Computed values

interstitial carbon near the interfaces of SiO2 on the polar basal faces of 4H-SiC (3.3 Å into the amorphous SiO2 from interface 1, the Si face, (0001), of 4H-SiC against SiO2, bonded to 1 O + 1 Si at charge +2, bonded to 1 O + 2 Si at charge -2) was studied in DFT-r2SCAN (remark: one site in one model; one charge is only metastable; a lower electronic state wasn't relaxed; includes a wider rearrangement of the stack; the same calculation in HSE06 missed its lab check), where its ε(-1/-2) − E_VBM, 4H-SiC equals 3.40 eV.